Calculated properties

Al₃YO₆ (No. 146), ε = -3.6% along [0001], all other strain components zero
functional: HSE06@PBE
calculated band gap: 6.93 eV

Li2SrTaNbS7 (Cmmm)
functional: HSE03
remark: doubtful: the step to a band edge, which was taken from another method's bands, may not hold here
calculated band gap: 0.00 eV